DFT results

According to LAK, MgLaInSiO6 (I-4) has a mean atomic volume of 11 Å³ per atom.